Calculated properties

With dielectric-dependent range-separated hybrid r²SCAN, we obtain for MoS2 (2H, freestanding monolayer, 2% biaxial tension) with O in place of one S atom a most stable charge with Fermi level in mid gap of 0.00 e and an only stable charge of 0.00 e. With rev-vdW-DF2, we obtain for W_Se in free-standing monolayer 2H-WSe2 under 2% biaxial compressive strain a most stable charge with Fermi level in mid gap of 0.00 e. Calculations on Cl substitutional at the Se site of freestanding single-layer 2H-MoSe2 with dielectric-dependent range-separated hybrid r²SCAN yield a most stable charge with Fermi level in mid gap of 1 e, a highest stable charge of 1 e and a lowest stable charge of -1 e.